DFT results

Compound, Symmetry, System, Functional, Calculated band gap [eV]
Y4SnTe4, C2/m, -0.75% biaxial strain in the (100) plane, r2SCAN meta-GGA, 0.0
TaRh2, Immm, keeping the TaPt2 lattice, PBEsol+DMFT, 0.0
Nb2Co2SiGe, P-4m2, -, HSE06 hybrid DFT, 1.7
Ti3VC4, Cmmm, -, HSE06 hybrid DFT, 0.0